Simulation summary

Calculations on Ba₄GaAl₅WO₁₆ [I4̄m2, tetragonal] with HSE06 yield a calculated electronic band gap of 5.54 eV. Calculations on Sc₂ZnC₂ [I4/mmm, tetragonal] with r2SCAN yield a net magnetization of 0.00 Bohr magnetons per atom. With r2SCAN, we obtain for MgMnSi [Pnma, orthorhombic] a volume of 16.4 Å³ per atom. Calculations on GeSi₅ [P3̄m1, trigonal] with r2SCAN+rVV10 yield a shear elastic modulus of 67 GPa and a tensile modulus of 162 GPa. With r2SCAN, we obtain for Sr₅La₁₉Bi₃S₂₉ [P1, triclinic] a tensile modulus of 82 GPa. Calculations on Cs₂TlCuSiTe₄ [P2₁2₁2₁, orthorhombic] with HSE06 yield a calculated electronic band gap of 1.84 eV. Calculations on SbSe [Cmce, orthorhombic] with r2SCAN+rVV10 yield a crystallographic density Dx of 5.99 g/cm^3 and a crystal binding energy relative to isolated atoms of 2.98 eV atom⁻¹. With r2SCAN, we obtain for the (110) facet of NaAuGe₂Cl₆ [Pa3̄, cubic] a specific surface energy of 0.13 J m⁻². Calculations on Nb3Sb2Te5 [I-43m] (temperature: 300) with Boltzmann equation in r2SCAN+rVV10 yield a r2SCAN BTE lattice thermal conductivity at 300 K, averaged over x, y and z of 10.66 W m⁻¹ K⁻¹, a smallest principal value of the lattice thermal conductivity tensor at 300 K from the Boltzmann transport equation with r²SCAN of 10.66 W m⁻¹ K⁻¹, a κph anisotropy ratio (max/min, 300 K, r2SCAN-BTE) of 1.00, a mean relative phonon linewidth at 300 K (BTE, r2SCAN) of 0.46 % and a ratio of coherence conductivity κc to total lattice thermal conductivity κL at 300 K (BTE with the r2SCAN functional) of 1.99 %. With r2SCAN, we obtain for Gd₂Po₄O₁₁ [C2/c, monoclinic] a calculated electronic band gap of 2.16 eV. With r2SCAN+U, we obtain for Na2PbNiO4 [C2/m] a volume of 11.8 Å³ per atom. With r2SCAN, we obtain for LaCu₂Be₂C [I4/mmm, tetragonal] a crystallographic density Dx of 5.92 g/cm^3, a decomposition energy ΔEd (compound minus competing phases) of 139 meV/atom, a crystal binding energy relative to isolated atoms of 4.59 eV atom⁻¹ and a N(EF) of 0.23 per eV per atom. Calculations on Zn₂Ti₃O₈ [R32, rhombohedral] with r2SCANh yield a net magnetization of 0.00 Bohr magnetons per atom. Calculations on La₆YS₈ [Fm3̄m, cubic] with r2SCAN+rVV10 yield a compression modulus of 76 GPa. With phonons at Γ and the response to a field (r2SCAN), we obtain for AgCu₂PSe₄ [I4̄2m, tetragonal] (temperature: 600, bands: hse06, carriers: holes, doping: 19) a static permittivity entered in the AMSET transport calculation of 13.3 and an effective phonon energy for polar optical scattering of 21 meV. With r2SCAN, we obtain for the (201) facet of OsIr₃Al₄ [P4/mmm, tetragonal] a specific surface energy of 2.48 J m⁻².